Computed values

## aqueous [Fe(C4H3O6)(H2O)3], octahedral, sextet, ligand bound by 1 alcohol O and 2 carboxyl O, protonated at alcohol O; ligand, in any protonation state: L-tartrate
ωB97M-V/SMD//B3LYP-D4 with no outer waters results
intrinsic atomic orbital charge on Fe: 1.88 e
intrinsic atomic orbital charge on the L-tartrate ligand: -2.21 e
mean intrinsic atomic orbital charge per water ligand: 0.11 e
intrinsic atomic orbital charge on the most positive H: 0.445 e
spin population on Fe: 4.29

## [Fe(NH₂O)(H₂O)₅]2+ (solvent: water), octahedral, sextet, ligand bound by 1 O on N; ligand, in any protonation state: hydroxylamine
ωB97M-V/SMD//B3LYP-D4 with no outer waters results
remark: a ligand is largely a radical, so the oxidation state is only formal
intrinsic atomic orbital charge on Fe: 1.45 e
intrinsic atomic orbital charge on the NH2O ligand: 0.07 e
mean intrinsic atomic orbital charge per water ligand: 0.10 e
intrinsic atomic orbital charge on the most positive H: 0.440 e
spin population on Fe: 3.80